Computed values

## reaction TiCpCl3* + SiH3* → TiCpCl2* + SiH3Cl* on Si/Ti-terminated Ti5Si3(0001)
harmonic transition-state theory on RPBE//rev-vdW-DF2 results
remark: the program warned about an electronic state
log10(kf/s⁻¹) at 200 °C, per site at unit coverages: -12.5
log10(kf/s⁻¹) at 300 °C, per site at unit coverages: -8.1
log10(kf/s⁻¹) at 400 °C, per site at unit coverages: -5.0

## amorphous Si3N4 with one added Pt atom, +2 charge state, Fermi level at the middle of the gap, averaged over supercells using the most stable site in each
DD-PBE0 on r2SCAN geometries results
remark: not checked against measurements; a learned potential made the glass; the guest binds to a flaw of the glass in some cells
solution energy relative to an isolated Pt atom: -2.02 eV